DFT results

Q: What does ωB97M-V//r2SCAN+rVV10 give for a neutral In atom on Ga's site in adsorbate-free GaN(10-10) at an in-plane lattice strain of +3.0% (periodic surface cell, 1.40 nm²) (remark: r2SCAN+rVV10 missed its lab check)?
A: The segregation energy from the sixth atomic layer to the top atomic layer (negative if favourable) is -0.09 eV, the segregation energy from the sixth atomic layer to the second atomic layer (negative if favourable) is 0.02 eV, the segregation energy from the sixth atomic layer to the third atomic layer (negative if favourable) is -0.12 eV and the segregation energy from the sixth atomic layer to the fourth atomic layer (negative if favourable) is -0.01 eV.

Q: What does r²SCAN give for a Zn atom (bonded to 4 O; 3.60 Å from the defect) at interstitial H (charge +1; as a hydroxyl; nearest metals In at 2.5 Å, In at 2.5 Å, In at 3.0 Å, In at 3.0 Å and In at 3.0 Å) in amorphous oxide with a metal composition of In:Ga:Zn = 5:1:3 (remark: such values missed their lab check; a learned potential made the glass)?
A: The quadrupole coupling C_Q of ⁶⁷Zn is -22.8 MHz and the field-gradient asymmetry η is 0.86.

Task: estimate the r2SCAN ΔSCF on r2SCAN+rVV10 geometries result for a surface O atom (bonded to H, and to O of the adsorbate; accepting an H bond from O, donating an H bond to O; 0.1 Å above the adsorbate-free surface's top heavy atom) beside reacted atomic O (turned into HO2 (with OH from the slab, on Si)) on α-quartz SiO2(0001) with 9.7 geminal silanols per nm² (coverage 0.70 per nm²) (remark: its lab check passed, but had no case like this; other products may be lower; less sure, as electrons probably drifted into a level that the hole pulls down).
Answer: core-level O 1s binding energy (from the vacuum level of the adsorbate-free surface, calibrated to one measured line) 539.51 eV, core-level O 1s binding-energy shift (relative to the substrate's own line) 1.50 eV and final-state (screening) part of the O 1s shift (relative to the substrate's own line) 0.04 eV

Task: estimate the r²SCAN result for an interstitial O2 molecule in amorphous In-Ga-Zn oxide (In:Ga:Zn = 4:1:1) (at a site beside a void where it rests at charge 0 as a triplet O2 molecule, with O bonded to no metal, and O bonded to In at 2.48 Å) (remark: a learned potential made the glass; not checked against measurements, and a related check on crystals missed; one site in one model; includes a lasting rearrangement of the glass).
Answer: effective correlation energy U 0.34 eV

Q: What does RPA+rSE@PBEsol//r2SCAN+rVV10 give for CH4 adsorbed on clean Ge(100)-(2×2), primitive cell, buckled dimers (associative (non-dissociative) adsorption at 0.78 nm⁻²) (remark: this method missed its lab check)?
A: The adsorption energy (negative if bound) is -0.16 eV.

Q: What does HSE06 on r2SCAN geometries give for a Ga atom (bonded to 6 O at 1.93 to 2.09 Å) in amorphous oxide with a metal composition of In:Ga:Zn = 1:2:1 (defect-free, melt-quenched sample 3) (remark: such values missed their lab check; a learned potential made the glass)?
A: The quadrupole coupling C_Q of ⁷¹Ga is 17.6 MHz.

Q: What does r2SCAN+rVV10 give for the H2S + chlorinated monoclinic HfO2(-111) system with 2.3 terminal and 6.9 bridging Cl per nm² (associative (non-dissociative) adsorption at 0.76 nm⁻²)?
A: The net Bader charge on the adsorbate is 0.02 e and the vacuum level shift on adsorption is 0.00 eV.

Q: What does PBEsol give for the band of the bend of SiH bonded to three Si (2 modes per cell) at the reacting site after the step SiH4(g) → SiH3* + H* (at two bonded surface atoms (bare Si and bare Si)) on otherwise hydrogen-terminated Si(110) surface (supercell cross-section 1.3 nm²) (remark: not checked against measurements; the product may have lower forms)?
A: The infrared intensity (per cell, field normal to the surface) is 0.9 km/mol.

Task: estimate the r²SCAN result for an O atom (bonded to 3 Ga; 2.82 Å from the defect) (the lower in coupling of 2 such) at an O vacancy (charge 0; the missing O was bonded to 3 Ga; nearest metals Ga at 1.4 Å, Ga at 1.6 Å, Ga at 2.1 Å, Ga at 3.0 Å and Ga at 3.4 Å) in non-crystalline Ga2O3 (remark: such values missed their lab check; a learned potential made the glass).
Answer: quadrupole coupling C_Q of ¹⁷O 5.78 MHz and field-gradient asymmetry η 0.76

Task: estimate the PBE0-D3(BJ) result for gaseous W(nPr)Cl5.
Answer: dipole moment 4.40 D, HOMO energy -7.68 eV, calculated HOMO-LUMO gap 3.27 eV, zero-point energy 264.7 kJ/mol, standard entropy at 298 K 489 J/(mol K) and harmonic wavenumber of the strongest infrared band 378 cm-1

Task: estimate the r2SCAN+rVV10 result for In on Mo's site in free-standing monolayer 2H-MoSe2.
Answer: most stable charge with Fermi level in mid gap 0.00 e

Q: What does CCSD(T)//ωB97X-D3(BJ) give for the gas-phase dissociative electron attachment e⁻ + MoCl3(OMe) → MoCl2(OMe)⁻ + Cl (remark: not checked against measurements)?
A: The thermochemical threshold energy at 0 K is 1.64 eV.